1. α-cristobalite SiO2(101) with a single-silanol density of 4.9 nm⁻², reaction O-Ti(C5H5)(NMe2)2* + H2O → O-Ti(C5H5)(NMe2)(OH)* + HNMe2 (co-reactant's ligand exchange; following O-H* + TiCp(NMe2)3 → O-Ti(C5H5)(NMe2)2* + HNMe2; the grafted Ti is bonded to one O of the surface), 1.63 nm² cell: r2SCAN+rVV10 Hirshfeld charge at the TS geometry of the N atom taking part in the reaction -0.21 e, top of the slab's occupied states referenced to vacuum after the step once any gaseous product has left -5.44 eV, energy of the slab's lowest unoccupied state relative to the vacuum level after reaction and removal of any gas-phase product -2.47 eV, change in outward dipole moment per cell from the pre-reaction to the post-reaction surface (any gaseous product removed) -0.08 e Å